Simulation summary

## Ca4Ta3NbN8 (R-3m)
r2SCAN meta-GGA results
magnetic moment: 0.00 μB/atom

## ZnGa2SnAs4 (I-42m)
r2SCAN meta-GGA results
magnetic moment: 0.00 μB/atom

## Mg$_2$Ni$_9$Ga$_6$Al$_2$ (No. 166)
r2SCAN meta-GGA results
magnetic moment: 0.00 μB/atom

## MoO$_2$F (No. 152)
r2SCAN+rVV10 results
magnetic moment: 0.00 μB/atom

## ScTh$_2$O$_2$S$_3$ (No. 139)
r2SCAN+rVV10 results
magnetic moment: 0.00 μB/atom

## ZrNbC$_2$ (No. 123)
r2SCAN meta-GGA results
magnetic moment: 0.00 μB/atom

## RbNiO$_2$ (No. 63)
DFT (PBEsol) results
magnetic moment: 0.00 μB/atom

## PdCu$_6$Zn (No. 225)
r2SCAN meta-GGA results
magnetic moment: 0.00 μB/atom